Computed values

1. diamond cubic Si, chromium–tin defect pair (Cr_{i}–Sn_{Si}), charge +1, spin 5/2, about C2v symmetry, nucleus: Si with 4 Si at 2.33 to 2.35 Å, 4.8 Å from the atom with the most spin, mean of 2 alike: DD-PBE0 on HSE06 geometries (remark: the isotropic part lacks core polarization) isotropic ²⁹Si hyperfine coupling a -3.28 MHz, axial ²⁹Si hyperfine coupling b (A∥ = a + 2b) -0.27 MHz
2. surface reaction SiBr2CH3(a) → SiBrCH3(a) + Br(a) on the Si termination of hexagonal MoSi2(10-11): r2SCAN+rVV10//rev-vdW-DF2 (remark: the same calculation in rev-vdW-DF2 missed its lab check; no saddle, as the path falls straight to the products) energy of the proposed path's top above the adsorbed reactant 0.12 eV
3. Si0.5Ge0.5(100)-(2×1), with one H on each dimer atom, etch step (*Ge)(*GeH)(*Si)SiH → the surface without it + SiH2(g) (SiH2 leaving, with its neighbour's H), at the Si that starts bonded to H at 1.49, Si at 2.36, Ge at 2.40 and Ge at 2.45 Å, whose 2.40 Å bond breaks, whose 2.36 Å bond breaks, whose 2.45 Å bond breaks, 1.22 nm² cell: HSE06-D3(BJ)//r2SCAN+rVV10 (remark: r2SCAN+rVV10 missed its lab check on desorption; for the first to leave a perfect terrace; one random arrangement of the alloy; other bonds change too) reaction energy (to the separated products) 5.88 eV
4. Bi solute at the Σ17 (530)[001] symmetrical tilt GB in bcc Mo, 0.87 nm² per solute atom: GGA-PBEsol (remark: the same calculation in r2SCAN missed its lab check) segregation energy from a substitutional site in bulk Mo (negative if bound) (most stable site) -1.41 eV
5. hydroxylated m-HfO2(-111) with 2.3 terminal OH, 2.3 bridging OH and 2.3 H2O per nm², C atom (bonded to H and 2 C, and to Hf of the surface) of intact adsorbed hexafluoroacetylacetone (enol), adsorbate coverage of 0.76 per nm²: HSE06 ΔSCF on r2SCAN+rVV10 geometries (remark: its lab check passed, but had no case like this; at best metastable, as a reacted form is lower; a bond of the surface opens) core-level C 1s binding energy (from the vacuum level of the adsorbate-free surface, calibrated to one measured line) 289.12 eV
6. alpha-quartz SiO2 in P3221, Al on Si's site next to interstitial Cu, charge 0, atom: O with 1 Si at 1.61 Å, 1 Al at 1.77 Å and 1 Cu at 2.11 Å, 1.8 Å from the defect: HSE06 ΔSCF on r2SCAN geometries (remark: such values missed their lab check) core-level O 1s binding-energy shift (relative to the perfect crystal) -0.79 eV
7. face-centered cubic Co, beryllium at a substitutional site: RPBE (remark: this method missed its lab check) change in formation energy at a hydrostatic volume change of -1.5% -55 meV, change in formation energy at a hydrostatic volume change of +1.5% 51 meV, change in formation energy at -2% biaxial strain in the (111) plane -124 meV, change in formation energy at +2% biaxial strain in the (111) plane 86 meV, change in formation energy at -1% strain under uniaxial stress along [100] -12 meV, change in formation energy at +1% strain under uniaxial stress along [100] 7 meV
8. an antiparallel bilayer of CdCl2 on HfSe2 in AbC BaC stacking, sites lettered from the bottom, anions in capitals, strained to a common lattice: DFT-LDA (remark: not checked against measurements) valence band maximum relative to the vacuum above -5.588 eV, conduction band minimum relative to the vacuum above -5.218 eV
9. uncovered (100) face of copper, O atom (in CO; bonded to C) of reacted Mo(CO)6 (split into C5MoO5 (on Cu) and CO (on Cu)), adsorbate coverage of 0.99 per nm²: PBEsol ΔSCF on r2SCAN+rVV10 geometries (remark: not checked against measurements; other products may be lower) core-level O 1s binding-energy shift (relative to O bonded to C in gaseous hexacarbonylmolybdenum, after adding the adsorbate-free surface's work function) -4.25 eV
10. SiHN(C(CH3)(NCH3))(CH3)(ads) → Me-amd(ads) + SiH(ads) on NiSi(010) with Ni/Si termination (axes b < a < c), Me-amd: N,N'-dimethylacetamidinate: harmonic transition-state theory on optB88-vdW//rev-vdW-DF2 (remark: the same calculation in rev-vdW-DF2 missed its lab check on barriers) log10 of the forward rate constant in s⁻¹ (200 °C) 8.6, log10 of the forward rate constant in s⁻¹ (300 °C) 9.5, log10 of the forward rate constant in s⁻¹ (400 °C) 10.1, log10 of the backward rate constant in s⁻¹ (300 °C, per site at unit coverages) 3.6
11. dissociation of adsorbed HCN into CH* and N* on Al-terminated Ni2Al3(10-11): rev-vdW-DF2 (remark: not checked against measurements) reaction energy (each species adsorbed separately) -1.93 eV
12. bare rutile GeO2(110), etch step *Ge + *OH + HBr(g) → *Ge-Br + H2O(g) (HBr turning OH into H2O; once the site has reacted with 1 HBr), 1.07 nm² cell: rev-vdW-DF2//r2SCAN+rVV10 (remark: not checked against measurements; sensitive to the slab's thickness) adsorption energy before reaction (negative if bound) -0.54 eV, reaction energy (from the separated reactants to the separated products) 1.34 eV, reaction energy (from the separated reactants to the separated products, at the best site found) 0.62 eV, reaction energy (from the separated reactants to the adsorbed products, before desorption) -0.65 eV
13. F loss from adsorbed RhF4 to give RhF3* and F* on the Al/Rh termination of RhAl(110) after preadsorption of 7.9 C atoms nm⁻², A = 1.01 nm²: harmonic transition-state theory on rev-vdW-DF2 (remark: this method missed its lab check on clean surfaces' barriers; the surface itself rearranges; the layer rearranges into a lower form than its reference; the layer has a lower arrangement that the search missed; counts from the reactant's rearranged layer; may include a further rebuilding of the surface; the layer is metastable; no saddle was found on the path; further bonds break past the saddle) log10 of the forward rate constant in s⁻¹ (200 °C) 13.0, log10 of the forward rate constant in s⁻¹ (300 °C) 13.1, log10 of the forward rate constant in s⁻¹ (400 °C) 13.1
14. indium zinc oxide (amorphous, 5 In per 1 Zn), Zn atom (bonded to 4 O; 2.97 Å from the defect) at an O vacancy with one H 2.8 Å away (charge -1; as H on metal; the missing O was bonded to 2 In and 1 Zn; the metals nearest to the vacant site are In at 1.8 Å, Zn at 1.9 Å, In at 2.5 Å, Zn at 2.7 Å and In at 3.6 Å): HSE06 on r2SCAN geometries (remark: such values missed their lab check; a learned potential made the glass; it may ionize in a larger cell; metals trap two of the electrons, and in HSE06 such forms are almost never as stable as charge +1) quadrupole coupling C_Q of ⁶⁷Zn 19.0 MHz
15. a-InGaZnO (In:Ga:Zn = 3:2:1), In atom (bonded to 6 O; 3.54 Å from the defect) at an O vacancy (charge +2; the missing O was bonded to 2 In and 1 Ga; nearest metals Ga at 2.1 Å, In at 2.4 Å, In at 2.4 Å, In at 3.5 Å and Ga at 3.7 Å): LAK on r2SCAN geometries (remark: such values missed their lab check, which had only other elements; a learned potential made the glass) quadrupole coupling C_Q of ¹¹⁵In -220 MHz
16. a-InGaZnO (In:Ga:Zn = 3:1:1), In atom (bonded to 6 O at 2.08 to 2.31 Å), pristine, quenched model 8: r2SCAN with semicore states (remark: such values missed their lab check, which had only other elements; a learned potential made the glass) quadrupole coupling C_Q of ¹¹⁵In -205 MHz